DFT results

tetragonal CaCl$_{2}$CuO$_{2}$Sr [I4mm, #107] | r2SCAN shifted to the HSE06 gap | long-wavelength limit of the optical refractive index n$_{∞}$ 1.96 | electronic contribution to the dielectric constant 3.83 | n(589 nm) 2.04 | Δn(λ → ∞) 0.241 | birefringence Δn at 589 nm 0.326 | ν$_{d}$ 14
CuSi64 [R-3m] | r2SCAN | Fermi-level density of states 0.10 per eV per atom
HfNbSi2P2 [P4mm] | r2SCAN | CIELAB lightness L* 73 | colour parameter a* 0.00 | CIE 1976 b* coordinate -5 | chroma in the CIE L*a*b* colour space 5
Cu2PtO4 [C2/m] | r2SCAN+U | modulus of the Cu atomic spin moment with SO coupling 0.63 Bohr magnetons | modulus of the O atomic spin moment with SO coupling 0.13 Bohr magnetons
orthorhombic Au$_{5}$CuSc$_{6}$ [Cmmm, #65] | r2SCAN | heat of formation -0.8 eV/atom
orthorhombic V$_{3}$W [Immm, #71] | r2SCAN | ⟨V$_{Bader}$⟩(V) 11.8 Å³ | ⟨V$_{Bader}$⟩(W) 20.3 Å³
monoclinic Ga$_{2}$PdY$_{2}$ [C2/m, #12] | r2SCAN | imaginary dielectric function ε$_{2}$ (interband only) at 0.5 eV 54 | imaginary dielectric function ε$_{2}$ (interband only) at 0.75 eV 48 | imaginary dielectric function ε$_{2}$ (interband only) at 1 eV 43 | imaginary dielectric function ε$_{2}$ (interband only) at 1.25 eV 26 | imaginary dielectric function ε$_{2}$ (interband only) at 1.5 eV 22 | imaginary dielectric function ε$_{2}$ (interband only) at 2 eV 12
monoclinic K$_{2}$Li$_{2}$O$_{4}$Pb [C2/m, #12] | r2SCAN | energy above the hull (EAH) 0.0 meV atom⁻¹ | cohesive energy of the solid 3.72 eV/atom | density 4.98 g cm⁻³ | E$_{form}$ (SOC) -1.577 eV/atom
tetragonal B$_{2}$CrW$_{2}$ [P4/mbm, #127] | r2SCAN | magnetization M 0.0 Bohr magnetons per atom
trigonal AgCuF$_{6}$Ge [P$\bar{3}$1c, #163] | r2SCAN | density 4.77 g cm⁻³
Ca2PdGa10 [I4/mmm] | r2SCAN | wavelength of the reflectance dip 740 nm | reflectance at the dip minimum 54 %
monoclinic AmO$_{2}$(H$_{2}$AsO$_{4}$)$_{2}$·H$_{2}$O [C2/c, #15] | r2SCAN+rVV10 | nearest-neighbour H–O distance 0.97 Å | nearest-neighbour As–O distance 1.67 Å | nearest-neighbour Am–O distance 1.73 Å
Nb3Sb(PO4)6 [R3] | r2SCAN | energy spacing of the two uppermost valence bands 1.49 eV
monoclinic Li$_{2}$O$_{4}$Rb$_{2}$Zr [C2/m, #12] | r2SCAN | hole effective mass along a* 1.8 mₑ | hole eff. mass (b direction) 3.7 mₑ | hole effective mass along the c axis 5.3 mₑ
MgScNpO6 [P-31c] | HSE06 | computed minimum vertical gap between the valence and conduction bands 2.85 eV | computed E$_{g}$^SOC 2.53 eV | computed lowest direct bandgap including spin-orbit interaction 2.53 eV
RbTlCaCl6 [P312] | r2SCAN+rVV10 shifted to the HSE06 gap | long-wavelength limit of the optical refractive index n$_{∞}$ 1.72 | electronic contribution to the dielectric constant 2.94 | n(589 nm) 1.76 | Δn(λ → ∞) 0.017 | birefringence Δn at 589 nm 0.021 | ν$_{d}$ 22